HSE06 gives the (10-11) surface of TaCo6Si6 in P6/mmm (7.3 Å film) a work function of 5.11 eV.
mTASK gives Ga₃Al₃PSb₅ in #25 a theoretical widest gap near the Fermi level of 1.228 eV and a theoretical gap between filled and empty levels of 1.228 eV.
rev-vdW-DF2 predicts that the neutral Pd vacancy (site 4 of 4) in Ca₃MgPd₈ in #8 (supercell size: 36 atoms) has a density of states within about 0.4 eV of the Fermi level of 0.537 states/eV per atom.
HSE06 predicts that the (10-10) face of MgIr₂Sn₂ in #164 (t_film = 11.6 Å) has a theoretical band gap of 0.00 eV.